DFT results

InAlBSb3 (space group No. 8) / PET-MAD-S 1.6 (machine-learned potential) / Debye temperature (elastic): 276.5 K
SrAg2Se2 (space group P-3m1) / PET-MAD-S 1.6 (machine-learned potential) / isotropic shear modulus μ (Hill approximation): 16.12 GPa / VRH-averaged elastic modulus E: 43.69 GPa / single-crystal elastic constant C11: 82.91 GPa / single-crystal elastic constant C12: 37.59 GPa / single-crystal elastic constant C13: 35.00 GPa / single-crystal elastic constant C33: 72.13 GPa
Sc6Bi2SbS3 (space group No. 12), under uniaxial strain of +1.6% in the [010] direction / LDA (VWN) / computed band gap Eg: 0.00 eV
Ba2SrPbS4 (space group P2/m) / vdW-DF-cx / average volume per atom: 29.5 Å3/atom
KCa2InI6 (space group R3) / r2SCAN / ΔEf: -1.68 eV/atom
SrPdCu4 (space group No. 187) / HSE06 / ΔEf: -0.24 eV/atom
NbWSSe3 (space group No. 156) / PBEsol+DMFT / highest long-lived on-site d-electron moment in the paramagnetic (PM) phase: 0.232 μB / largest instantaneous d-electron local moment: 1.702 μB / quasiparticle mass enhancement 1/Z: 1.144
Zr2GaSb3 (space group No. 115) / HSE06 / ΔEf: -0.70 eV/atom